Computed values

Compound  Space group  Method  Result
Pd₂Ir₂La₃Ge₄  Immm, #71  r2SCAN  unscreened free-electron (Drude) plasma energy 2.78 eV; minimum unscreened ħω_p over polarizations 2.29 eV; lowest plasmon energy 13.12 eV; solar absorptance of an opaque sample 51 %; visible light transmittance of a 10 nm film 35 %; spectral width of the hyperbolic regime 0.00 eV
Pd₂CaGeSi  I4mm, #107  r2SCAN  modulus of rigidity (G) 39.7 GPa; elastic modulus (E) 106 GPa; Poisson's ratio 0.33; mass per unit volume 6.52 g/cm3; K 105 GPa; universal anisotropy index A^U 0.33
CNTSe  C2, #5  r2SCAN  minimum Ni–Se interatomic distance 2.38 Å; minimum Cu–Se interatomic distance 2.39 Å; minimum Sn–Se interatomic distance 2.60 Å
Hf2AuB2  Cmmm  r2SCAN  partial DOS of Hf 5d states at EF per eV and Hf atom 0.61; partial DOS of Au 5d states at EF per eV and Au atom 0.14; partial DOS of B 2p states at EF per eV and B atom 0.12
Mn₂K₃Br₂Cl₅  I4/mmm, #139  r2SCAN+U+rVV10  magnitude of the Br quadrupole coupling constant 82.5 MHz; Br NQR frequency ν_NQR (highest line) 41.2 MHz
Ga₂RhCa₂  C2/m, #12  r2SCAN  interband contribution to ε2 at 3 eV 7.6; interband contribution to ε2 at 5 eV 4.1
GdNaFr₂I₆  Fm3̄m, #225  r2SCAN+rVV10  magnitude of the Gd spin magnetic moment with spin-orbit coupling 6.97 μ_B; net spin magnetisation including spin-orbit coupling 6.97 μB per formula unit
Rb2Np2PuSe6  C2/m  r2SCAN+rVV10  average partial charge on rubidium by Bader partitioning 0.81 e; average partial charge on neptunium by Bader partitioning 1.84 e; average partial charge on plutonium by Bader partitioning 1.77 e; average partial charge on selenium by Bader partitioning -1.18 e